{"formula": "GdSe4Tl", "sg": "P4/nbm, No. 125", "xc": "r2SCAN+rVV10 shifted to the HSE06 gap", "ordinary index no at 589 nm (E ⊥ c)": 3.49, "refractive index at 589 nm for light polarized along c": 3.02}
{"formula": "BiBr8NaSn2", "sg": "P2/m, No. 10", "xc": "r2SCAN+rVV10 shifted to the HSE06 gap", "n (E ∥ b, λ = 589 nm)": 2.40, "n(589 nm) at 30° from the a axis": 2.49, "principal refractive index at 589 nm (axis inclined 31° to c)": 2.54}
{"formula": "IO5Rb4", "sg": "I4, No. 79", "xc": "r2SCAN shifted to the HSE06 gap", "ordinary index no at 589 nm (E ⊥ c)": 1.76, "refractive index at 589 nm for light polarized along c": 1.67}
{"formula": "F5KNp", "sg": "C2/c, No. 15", "xc": "r2SCAN shifted to the HSE06 gap", "refractive index at 589 nm for light polarized along c": 1.37, "n (E ∥ b, λ = 589 nm)": 1.42, "refractive index at 589 nm normal to the bc plane": 1.42}